When SnGe6Se3Te4 (Cm) is calculated with HSE06 hybrid DFT, the calculated largest energy gap near the Fermi level is 0.461 eV and the calculated energy gap between occupied and unoccupied states is 0.461 eV.

We ran rMS-RPBEl on a neutral Ba vacancy (9-fold site) in Ba2AlTe4 (P21/m) (28-atom cell, from the pure elements) (remark: doubtful: it includes the strain energy of another functional's geometry) and found that its ΔE_f is 4.99 eV.

We ran r2SCAN meta-GGA on a Re atom occupying a Pt lattice site in Cu3Pt (Pm-3m, #221) (1 of 8 replaced) and found that its substitutional energy is 2.81 eV.

When NiPt3La2Si4 (C222, #21) is calculated with r2SCAN+SOC, the density of states within about 0.4 eV of the Fermi energy is 0.509 states/eV per atom.

When Nb2Ta(001) (I4/mmm, #139) (film 14.8 angstroms in thickness) is calculated with rev-vdW-DF2, the density of states within about 0.2 eV of the Fermi energy is 1.139 states/eV per atom.

We ran DFT-LDA on KAg3ZrSe2S2 (Cmm2) and found that its volume per atom is 25.2 Å³/atom.

When a 2D slab of Sn2NbS6 is calculated with r2SCAN meta-GGA, the workfunction is 6.15 eV.

When the (010) surface of Ti2VO6 (Pnnm) (9.9 Å film) is calculated with HSE06 hybrid DFT, the calculated band-gap energy is 2.76 eV.

When the (11-20) surface of BaZrPd2Sb2 (P-3m1) (6.8 Å film) is calculated with WC, the calculated band-gap energy is 0.00 eV.

We ran HSE06 hybrid DFT on the (010) surface of Sc4STe5 (C2/m) (7.8 Å film) and found that its calculated minimum direct band gap is 0.815 eV.

When V2BiDyO8 (I-4m2, #119) is calculated with SevenNet-0 (machine-learned potential), the volume per atom is 14.3 Å³/atom.

When C substituting for N (site 1 of 3) in N5S5Cl (C2/c) (1 in 20) is calculated with r2SCAN+D3(BJ), the length of lattice vector a is 7.972 Å, the unit cell dimension b is 14.21 Å, the c-axis lattice parameter is 7.184 Å, the average bond length at the dopant site (2 nearest neighbors) is 1.620 Å and the per-atom volume change ΔV/V_0 is 0.421 %.